Computed values

Task: estimate the SevenNet-l3i5 (machine-learned potential) result for Ni$_{3}$PdTi$_{3}$P$_{4}$ (Pm).
Answer: compression modulus 158 GPa